First-principles data

At the LDA level, GaAlLa12As2 [No. 139] (remark: doubtful: it includes the strain energy of another functional's geometry) shows an E_mix (ref. La6GaAs and La6AlAs, both P4/mmm) of 0.334 meV/atom.